Simulation summary

We ran HSE06+D3(BJ) on an O_S center in SSeSi (P-1, #2) (on 1 of 12 sublattice sites) (remark: doubtful: it includes the strain energy of another functional's geometry) and found that its substitutional energy is -2.17 eV.
We ran DFT-PBEsol on a Ge_Al center in AlPt2SrTi (I-4m2, #119) (on 1 of 5 sublattice sites) and found that its substitutional energy is 0.28 eV.
When a S_Te center in Nb2Te (P4/nmm, #129) (on 1 of 8 sublattice sites) is calculated with PET-OMat-S (machine-learned potential) (remark: doubtful: it includes the strain energy of another functional's geometry), the substitutional energy is -1.05 eV.
When an O_N center (site 2 of 3) in CrMg3N4 (Pmn2_1, #31) (on 1 of 16 sublattice sites) is calculated with DFT-PBEsol, the substitutional energy is -2.77 eV.
We ran r2SCAN+D3(BJ) on F substituting for O in PNO (Cc) (1 in 12) and found that its substitutional energy is 2.08 eV.
We ran WC on an As_O center in alpha-lithium oxide (on 1 of 16 sublattice sites) (remark: doubtful: it includes the strain energy of another functional's geometry) and found that its substitutional energy is 7.75 eV.
We ran r2SCAN+D3(BJ) on an Ag_Ir center (next to 4 Ir and 8 Ta) in Ir4Ta3W (Pmmm, #47) (on 1 of 16 sublattice sites) and found that its substitutional energy is 2.05 eV.
We ran hybrid DFT (HSE06) on a Ti_V center in magnesium orthovanadate (Mg3V2O8) (Cmce, #64) (on 1 of 4 sublattice sites) (remark: doubtful: it includes the strain energy of another functional's geometry) and found that its substitutional energy is 1.32 eV.
When a Hf_Zr center in Pt6SnZr (P4/mmm, #123) (on 1 of 4 sublattice sites) is calculated with DFT (r2SCAN), the substitutional energy is -0.15 eV.
When a Sc_Ti center in Cu4RhTi (F-43m, #216) (on 1 of 4 sublattice sites) is calculated with optB88-vdW (remark: doubtful: it includes the strain energy of another functional's geometry), the substitutional energy is -0.74 eV.
When a B_C center in antiperovskite AlCY3 (on 1 of 8 sublattice sites) is calculated with r2SCAN+D3(BJ)-ATM, the substitutional energy is 1.91 eV.
We ran DFT-PBEsol on a Ge_Sn center (site 1 of 2) in CaSn2SrTe4 (P2/m, #10) (on 1 of 8 sublattice sites) and found that its substitutional energy is 0.68 eV.
When a Hf_Yb center (20-fold site) in Al2CuYb (C2/m, #12) (on 1 of 9 sublattice sites) is calculated with hybrid DFT (HSE06) (remark: doubtful: it includes the strain energy of another functional's geometry), the substitutional energy is 0.88 eV.
When Au substituting for Mg in MgCN2 (P63/mmc) (1 in 18) is calculated with DFT (r2SCAN), the substitutional energy is 6.38 eV.
When a Sn_Al center (next to 3 Al, 1 Hf and 12 Mn) in Al3HfMn8 (P3m1, #156) (on 1 of 9 sublattice sites) is calculated with r2SCAN+rVV10 (remark: doubtful), the substitutional energy is 0.43 eV.
When a Sr_K center in KLaS4Si (P2_1, #4) (on 1 of 4 sublattice sites) is calculated with DFT-PBEsol, the substitutional energy is -0.10 eV.